Relaxed structures from a DFT study of SiI2OCH3 adsorbed on Si-terminated NbSi2(10-12) precovered with 11.7 O per nm²

They can include metastable forms and reference structures, such as a clean host or a free molecule. Learned potentials proposed many of the starting structures, and made any amorphous part.

A slab (CH3I2Nb27O19Si61), relaxed in rev-vdW-DF2 with the first 45 atoms held:
113
Lattice="14.3393 0 0 -4.658 10.7008 0 0 0 25" pbc="T T F"
Si 10.837 1.617 6
Si 6.56 2.243 6.037
Si -0.275 5.184 6
Si 9.787 5.81 6.037
Si 2.952 8.751 6
Si -1.325 9.377 6.037
Si 13.782 0.504 6.487
Si 2.67 4.071 6.487
Si 5.897 7.638 6.487
Nb 8.364 0.541 6.881
Si 4.105 1.081 6.863
Nb 11.592 4.108 6.881
Si 7.332 4.648 6.863
Nb 0.479 7.674 6.881
Si 10.559 8.215 6.863
Nb 0.284 2.986 7.313
Nb 3.511 6.553 7.313
Nb 6.738 10.12 7.313
Nb 1.702 0.082 7.744
Nb 4.929 3.648 7.744
Nb 8.156 7.215 7.744
Si 9.119 3.031 7.763
Si -1.993 6.598 7.763
Si 1.234 10.165 7.763
Si 12.238 1.901 8.138
Si 1.126 5.468 8.138
Si 4.353 9.035 8.138
Si 6.803 2.023 8.588
Si 2.526 2.649 8.626
Si 10.03 5.59 8.588
Si 5.753 6.216 8.626
Si -1.082 9.157 8.588
Si 8.981 9.783 8.626
Si 9.748 0.911 9.076
Si -1.364 4.478 9.076
Si 1.863 8.045 9.076
Nb 4.331 0.947 9.47
Si 0.071 1.487 9.451
Nb 7.558 4.514 9.47
Si 3.298 5.054 9.451
Nb 10.785 8.081 9.47
Si 6.525 8.621 9.451
Nb 10.589 3.393 9.901
Nb -0.523 6.96 9.901
Nb 2.704 10.526 9.901
Si 5.052 3.439 10.299
Nb 0.852 4.045 10.331
Si 8.292 7 10.309
Si -2.846 10.557 10.294
Nb 11.986 0.492 10.352
Nb 4.109 7.632 10.352
Si 8.263 2.286 10.728
Si 11.5 5.873 10.701
Si 0.376 9.404 10.695
Si 2.736 2.498 11.234
Si 9.208 9.594 11.246
Si 5.975 6.016 11.284
Si 1.724 6.548 11.291
Si 12.796 3.002 11.373
Si 4.925 10.144 11.353
Si 5.76 1.278 11.529
Si 8.997 4.81 11.536
Si -2.116 8.451 11.635
Nb 0.317 1.302 12.018
Si -0.688 5.574 12.048
Nb 6.786 8.404 12.034
Si 10.324 2.105 12.117
Nb 3.567 4.828 12.054
Si 2.497 9.119 12.14
Nb 3.364 0.225 12.31
Nb 6.593 3.718 12.354
Nb 9.858 7.331 12.354
Nb 11.176 4.588 12.939
Nb 0.114 8.037 12.943
Nb 7.915 0.97 13.039
O 1.58 0.19 13.415
O 4.862 3.615 13.517
O 8.121 7.32 13.515
Si 3.855 2.311 13.716
Si 7.183 5.972 13.741
Si 0.782 10.433 13.664
O 0.353 2.905 13.837
O 3.561 6.439 13.823
O 6.862 9.941 13.791
Si 12.899 0.221 13.885
Si 13.019 2.837 13.917
Si 1.767 3.845 13.92
O 11.055 6.441 13.94
Si 4.988 7.365 13.875
Si -3.808 9.472 13.928
Si 5.188 9.967 13.916
O 7.687 2.858 13.993
Si 8.753 4.147 13.964
Si 1.902 6.61 14.171
Si -2.005 7.448 14.328
O 6.529 0.561 14.528
O 9.287 0.642 14.523
O 12.334 4.156 14.55
O 12.509 1.546 14.801
O 2.722 2.787 14.814
O 5.966 6.342 14.788
O 4.665 8.689 14.829
O 9.226 9.964 14.802
O 1.478 5.165 14.874
O -2.771 8.758 15.006
Si 0.4 8.325 15.493
O 1.986 7.558 15.755
I -1.145 6.504 16.736
H 3.657 6.819 16.731
C 2.648 7.153 16.996
I 0.249 10.12 17.19
H 2.071 6.338 17.453
H 2.692 8.035 17.645

A slab (CH3I2Nb27O19Si61), relaxed in rev-vdW-DF2 with the first 45 atoms held:
113
Lattice="14.3393 0 0 -4.658 10.7008 0 0 0 25" pbc="T T F"
Si 10.837 1.617 6
Si 6.56 2.243 6.037
Si -0.275 5.184 6
Si 9.787 5.81 6.037
Si 2.952 8.751 6
Si -1.325 9.377 6.037
Si 13.782 0.504 6.487
Si 2.67 4.071 6.487
Si 5.897 7.638 6.487
Nb 8.364 0.541 6.881
Si 4.105 1.081 6.863
Nb 11.592 4.108 6.881
Si 7.332 4.648 6.863
Nb 0.479 7.674 6.881
Si 10.559 8.215 6.863
Nb 0.284 2.986 7.313
Nb 3.511 6.553 7.313
Nb 6.738 10.12 7.313
Nb 1.702 0.082 7.744
Nb 4.929 3.648 7.744
Nb 8.156 7.215 7.744
Si 9.119 3.031 7.763
Si -1.993 6.598 7.763
Si 1.234 10.165 7.763
Si 12.238 1.901 8.138
Si 1.126 5.468 8.138
Si 4.353 9.035 8.138
Si 6.803 2.023 8.588
Si 2.526 2.649 8.626
Si 10.03 5.59 8.588
Si 5.753 6.216 8.626
Si -1.082 9.157 8.588
Si 8.981 9.783 8.626
Si 9.748 0.911 9.076
Si -1.364 4.478 9.076
Si 1.863 8.045 9.076
Nb 4.331 0.947 9.47
Si 0.071 1.487 9.451
Nb 7.558 4.514 9.47
Si 3.298 5.054 9.451
Nb 10.785 8.081 9.47
Si 6.525 8.621 9.451
Nb 10.589 3.393 9.901
Nb -0.523 6.96 9.901
Nb 2.704 10.526 9.901
Nb 11.974 0.467 10.323
Si 5.07 3.442 10.307
Nb 0.869 4.069 10.347
Si 8.287 6.999 10.315
Nb 4.091 7.623 10.345
Si -2.849 10.569 10.293
Si 8.266 2.297 10.705
Si 11.47 5.871 10.702
Si 0.396 9.43 10.702
Si 12.807 2.977 11.249
Si 2.749 2.475 11.269
Si 5.999 6.046 11.252
Si 1.705 6.564 11.287
Si 9.197 9.599 11.28
Si 4.935 10.136 11.375
Si 5.784 1.26 11.536
Si 8.959 4.855 11.566
Si -2.136 8.387 11.596
Nb 0.319 1.301 12.032
Si 10.416 1.935 11.996
Nb 3.583 4.856 12.02
Si -0.84 5.543 12.124
Nb 6.798 8.418 12.051
Si 2.478 9.202 12.163
Nb 3.34 0.193 12.316
Nb 6.638 3.748 12.36
Nb 9.826 7.319 12.366
Nb 11.1 4.486 12.926
Nb 0.079 8.055 12.941
Nb 7.974 1.054 12.98
O 1.585 0.145 13.429
O 4.867 3.79 13.508
O 8.086 7.25 13.534
Si 3.973 2.418 13.749
O 0.337 2.882 13.768
Si 1.757 3.811 13.796
Si 7.175 5.891 13.822
O 3.566 6.461 13.772
Si 12.881 0.335 13.946
Si 12.969 2.993 13.89
Si 4.993 7.391 13.858
O -0.181 9.973 13.882
Si 5.158 10.014 13.948
O 6.828 10.055 13.861
Si 5.515 0.596 13.956
O 11.043 6.332 13.95
Si -2.158 7.523 14.012
Si -3.893 9.486 13.978
O 7.575 2.827 14.078
Si 1.909 6.607 14.083
O 9.124 0.629 14.59
O 10.017 3.93 14.578
O 2.724 2.795 14.745
O 1.453 5.136 14.723
O 12.527 1.694 14.839
Si 8.442 4.053 14.81
O 5.93 6.37 14.795
O 4.631 8.707 14.813
O 9.192 10.053 14.875
O -2.816 8.706 14.981
Si 0.172 7.796 15.615
O 1.92 7.381 15.749
H 3.718 6.98 16.7
I -1.056 6.027 16.897
C 2.649 6.89 16.922
H 2.36 5.848 17.105
I 0.112 9.808 17.085
H 2.377 7.538 17.764

A slab (CH3I2Nb27O19Si61), relaxed in rev-vdW-DF2 with the first 45 atoms held:
113
Lattice="14.3393 0 0 -4.658 10.7008 0 0 0 25" pbc="T T F"
Si 10.837 1.617 6
Si 6.56 2.243 6.037
Si -0.275 5.184 6
Si 9.787 5.81 6.037
Si 2.952 8.751 6
Si -1.325 9.377 6.037
Si 13.782 0.504 6.487
Si 2.67 4.071 6.487
Si 5.897 7.638 6.487
Nb 8.364 0.541 6.881
Si 4.105 1.081 6.863
Nb 11.592 4.108 6.881
Si 7.332 4.648 6.863
Nb 0.479 7.674 6.881
Si 10.559 8.215 6.863
Nb 0.284 2.986 7.313
Nb 3.511 6.553 7.313
Nb 6.738 10.12 7.313
Nb 1.702 0.082 7.744
Nb 4.929 3.648 7.744
Nb 8.156 7.215 7.744
Si 9.119 3.031 7.763
Si -1.993 6.598 7.763
Si 1.234 10.165 7.763
Si 12.238 1.901 8.138
Si 1.126 5.468 8.138
Si 4.353 9.035 8.138
Si 6.803 2.023 8.588
Si 2.526 2.649 8.626
Si 10.03 5.59 8.588
Si 5.753 6.216 8.626
Si -1.082 9.157 8.588
Si 8.981 9.783 8.626
Si 9.748 0.911 9.076
Si -1.364 4.478 9.076
Si 1.863 8.045 9.076
Nb 4.331 0.947 9.47
Si 0.071 1.487 9.451
Nb 7.558 4.514 9.47
Si 3.298 5.054 9.451
Nb 10.785 8.081 9.47
Si 6.525 8.621 9.451
Nb 10.589 3.393 9.901
Nb -0.523 6.96 9.901
Nb 2.704 10.526 9.901
Nb 11.966 0.479 10.311
Si 5.087 3.439 10.336
Nb 0.862 4.066 10.341
Si 8.295 6.997 10.316
Nb 4.091 7.613 10.34
Si -2.84 10.574 10.287
Si 8.22 2.297 10.676
Si 11.474 5.857 10.701
Si 0.382 9.425 10.692
Si 5.985 6.031 11.235
Si 2.746 2.502 11.268
Si 12.811 2.959 11.254
Si 1.719 6.557 11.289
Si 9.198 9.61 11.283
Si 4.934 10.123 11.365
Si 5.703 1.279 11.572
Si 8.974 4.845 11.573
Si -2.143 8.364 11.604
Si 10.299 1.911 11.925
Nb 0.352 1.303 12.039
Nb 3.608 4.875 12.035
Si 2.453 9.014 12.041
Si -0.8 5.513 12.108
Nb 6.801 8.42 12.055
Nb 3.332 0.208 12.306
Nb 6.696 3.725 12.43
Nb 9.825 7.305 12.375
Nb 7.827 0.97 12.921
Nb 11.146 4.454 12.861
Nb 0.059 8.083 12.953
O 1.596 0.148 13.451
O 4.881 3.711 13.517
O 8.103 7.271 13.537
Si 7.018 6.015 13.666
Si 4 2.326 13.822
O 0.357 2.918 13.767
Si 1.796 3.835 13.805
O 3.58 6.591 13.823
O 6.9 10.098 13.791
Si 12.966 0.355 13.926
O 7.907 2.811 13.918
Si 12.995 3.039 13.903
Si 4.983 7.562 13.902
O -0.227 10.01 13.894
Si 5.242 10.213 13.913
O 11.013 6.232 13.987
Si -2.212 7.461 13.953
Si -3.877 9.475 13.976
Si 1.918 6.64 14.068
Si 9.604 2.681 14.18
O 6.822 0.357 14.601
Si 5.233 0.499 14.731
O 9.523 0.973 14.657
O 1.487 5.171 14.731
O 12.563 1.705 14.821
O 2.733 2.819 14.763
O 5.918 6.508 14.816
O 4.667 8.942 14.811
O 9.221 10.052 14.888
O -2.821 8.647 14.965
Si 0.115 7.722 15.568
O 1.865 7.437 15.769
H 3.67 7.139 16.736
C 2.606 6.972 16.942
I -1.005 6.048 17.035
H 2.393 5.908 17.1
I -0.025 9.874 17.07
H 2.285 7.577 17.798

A slab (Nb27O18Si60), relaxed in rev-vdW-DF2 with the first 45 atoms held:
105
Lattice="14.3393 0 0 -4.658 10.7008 0 0 0 25" pbc="T T F"
Si 10.837 1.617 6
Si 6.56 2.243 6.037
Si -0.275 5.184 6
Si 9.787 5.81 6.037
Si 2.952 8.751 6
Si -1.325 9.377 6.037
Si 13.782 0.504 6.487
Si 2.67 4.071 6.487
Si 5.897 7.638 6.487
Nb 8.364 0.541 6.881
Si 4.105 1.081 6.863
Nb 11.592 4.108 6.881
Si 7.332 4.648 6.863
Nb 0.479 7.674 6.881
Si 10.559 8.215 6.863
Nb 0.284 2.986 7.313
Nb 3.511 6.553 7.313
Nb 6.738 10.12 7.313
Nb 1.702 0.082 7.744
Nb 4.929 3.648 7.744
Nb 8.156 7.215 7.744
Si 9.119 3.031 7.763
Si -1.993 6.598 7.763
Si 1.234 10.165 7.763
Si 12.238 1.901 8.138
Si 1.126 5.468 8.138
Si 4.353 9.035 8.138
Si 6.803 2.023 8.588
Si 2.526 2.649 8.626
Si 10.03 5.59 8.588
Si 5.753 6.216 8.626
Si -1.082 9.157 8.588
Si 8.981 9.783 8.626
Si 9.748 0.911 9.076
Si -1.364 4.478 9.076
Si 1.863 8.045 9.076
Nb 4.331 0.947 9.47
Si 0.071 1.487 9.451
Nb 7.558 4.514 9.47
Si 3.298 5.054 9.451
Nb 10.785 8.081 9.47
Si 6.525 8.621 9.451
Nb 10.589 3.393 9.901
Nb -0.523 6.96 9.901
Nb 2.704 10.526 9.901
Si 5.048 3.43 10.303
Nb 0.851 4.035 10.316
Si 8.293 6.999 10.315
Si -2.837 10.568 10.298
Nb 11.984 0.493 10.361
Nb 4.112 7.633 10.354
Si 8.256 2.281 10.734
Si 11.499 5.868 10.705
Si 0.364 9.419 10.684
Si 2.738 2.489 11.247
Si 9.2 9.588 11.248
Si 5.97 6.01 11.287
Si 1.733 6.531 11.262
Si 12.8 3.013 11.384
Si 4.912 10.142 11.365
Si 5.743 1.26 11.55
Si 8.994 4.804 11.542
Si -2.124 8.426 11.622
Nb 0.32 1.294 12.023
Si -0.672 5.549 12.024
Nb 6.775 8.405 12.034
Si 10.311 2.12 12.126
Nb 3.554 4.827 12.065
Si 2.458 9.11 12.121
Nb 3.36 0.212 12.326
Nb 6.585 3.712 12.361
Nb 9.855 7.324 12.378
Nb 0.106 7.991 12.824
Nb 11.175 4.611 12.958
Nb 7.895 0.965 13.059
O 1.566 0.155 13.405
O 4.857 3.618 13.523
O 8.107 7.32 13.52
Si 3.852 2.313 13.729
Si 7.167 5.973 13.742
Si 0.806 10.325 13.711
O 0.36 2.906 13.843
O 3.526 6.432 13.83
O 6.851 9.945 13.797
Si 12.885 0.232 13.892
Si 13.027 2.869 13.936
Si 4.947 7.351 13.897
Si 5.177 9.96 13.926
O 7.681 2.854 14.001
Si 1.766 3.854 13.976
Si 8.742 4.149 13.973
Si 1.814 6.54 14.001
O 11.083 6.456 13.961
Si -3.831 9.457 13.973
Si -1.982 7.526 14.228
O 6.498 0.548 14.547
O 9.276 0.641 14.524
O 12.366 4.205 14.556
O 12.495 1.569 14.789
O 2.728 2.791 14.84
O 5.945 6.331 14.782
O 4.636 8.688 14.828
O 9.208 9.985 14.826
O 1.426 5.19 14.9
O -2.751 8.761 15.026
